Calculated properties

We ran harmonic transition-state theory on rev-vdW-DF2 on the elementary step CCHCHCC* + * → CHCHC* + C2* on Mo(321) (remark: this method missed its lab check on barriers) and found that its lg(k$_{fwd}$/s⁻¹) at 200 °C is 2.0, its lg(k$_{fwd}$/s⁻¹) at 300 °C is 3.9, its lg(k$_{fwd}$/s⁻¹) at 400 °C is 5.3 and its log10 of the reverse rate constant in s⁻¹ at 300 °C, per site at unit coverages is 1.2.
We ran harmonic transition-state theory on optB88-vdW//rev-vdW-DF2 on the reaction Al(N(CH3)2)* → Al* + N(CH3)2* on Al-terminated Al3Ti(110) (remark: the same calculation in rev-vdW-DF2 missed its lab check on barriers) and found that its lg(k$_{fwd}$/s⁻¹) at 200 °C is 7.1, its lg(k$_{fwd}$/s⁻¹) at 300 °C is 8.2, its lg(k$_{fwd}$/s⁻¹) at 400 °C is 9.0 and its log10 of the reverse rate constant in s⁻¹ at 300 °C, per site at unit coverages is 6.5.
When the reaction CoCp(CO)2* → Co(cyclo[CCHCHCHCH])(CO)2* + H* on Si-terminated CoSi2(111) is calculated with harmonic transition-state theory on r2SCAN+rVV10//rev-vdW-DF2 (remark: the same calculation in rev-vdW-DF2 missed its lab check on barriers), the lg(k$_{fwd}$/s⁻¹) at 200 °C is 7.2, the lg(k$_{fwd}$/s⁻¹) at 300 °C is 8.1, the lg(k$_{fwd}$/s⁻¹) at 400 °C is 8.8, the log10 of the reverse rate constant in s⁻¹ at 300 °C, per site at unit coverages is 5.7 and the log10 of the probability of reaction per surface impingement from the gas at 300 °C is 0.0.
We ran harmonic transition-state theory on RPBE//rev-vdW-DF2 on bond scission in Mo(H$_{2}$O)N* to give MoN* and H$_{2}$O* on a β-Mo$_{2}$N(001) slab terminated by Mo and N atoms and found that its lg(k$_{fwd}$/s⁻¹) at 200 °C is 6.5, its lg(k$_{fwd}$/s⁻¹) at 300 °C is 7.6, its lg(k$_{fwd}$/s⁻¹) at 400 °C is 8.4 and its log10 of the reverse rate constant in s⁻¹ at 300 °C, per site at unit coverages is 11.3.
When SiF$_{2}$I* dissociation to SiFI* + F* on Si-terminated RhSi(011), a MnP-type structure indexed with b < a < c is calculated with harmonic transition-state theory on r2SCAN+rVV10//rev-vdW-DF2 (remark: the same calculation in rev-vdW-DF2 missed its lab check on barriers), the lg(k$_{fwd}$/s⁻¹) at 200 °C is 9.0, the lg(k$_{fwd}$/s⁻¹) at 300 °C is 9.6, the lg(k$_{fwd}$/s⁻¹) at 400 °C is 10.0 and the log10 of the reverse rate constant in s⁻¹ at 300 °C, per site at unit coverages is 6.3.
We ran harmonic transition-state theory on optB88-vdW//rev-vdW-DF2 on the reaction Ni(iPr-dad)2* → Ni(CH3CH(CH3)NCHCHNC(CH3)CH3)(iPr-dad)* + H* on Al/Ni-terminated NiAl(110) precovered with 12.2 Al per nm² (1.64 nm² cell, iPr-dad: 1,4-diisopropyl-1,4-diazabutadiene) (remark: the same calculation in rev-vdW-DF2 missed its lab check on clean surfaces' barriers; may be too fast, as any rise to the separated fragments isn't counted) and found that its lg(k$_{fwd}$/s⁻¹) at 200 °C is 6.9, its lg(k$_{fwd}$/s⁻¹) at 300 °C is 7.9, its lg(k$_{fwd}$/s⁻¹) at 400 °C is 8.6 and its log10 of the probability of reaction per surface impingement from the gas at 300 °C is 0.0.
We ran harmonic transition-state theory on rev-vdW-DF2 on the reaction Rh(acac)3* → Rh(CH3C(O)CHC(CH2)O)(acac)2* + H* on Rh(111) precovered with 1.3 acac per nm² (1.57 nm² cell, acac: acetylacetonate) (remark: this method missed its lab check on clean surfaces' barriers; may be too fast, as any rise to the separated fragments isn't counted) and found that its lg(k$_{fwd}$/s⁻¹) at 200 °C is 10.0, its lg(k$_{fwd}$/s⁻¹) at 300 °C is 10.6 and its lg(k$_{fwd}$/s⁻¹) at 400 °C is 10.9.
When the elementary step CH$_{3}$C(CH$_{2}$)N* + * → CH$_{3}$CN* + CH$_{2}$* on Cu(111) is calculated with harmonic transition-state theory on RPBE//rev-vdW-DF2, the lg(k$_{fwd}$/s⁻¹) at 200 °C is -0.6, the lg(k$_{fwd}$/s⁻¹) at 300 °C is 2.0, the lg(k$_{fwd}$/s⁻¹) at 400 °C is 3.8 and the log10 of the reverse rate constant in s⁻¹ at 300 °C, per site at unit coverages is 4.9.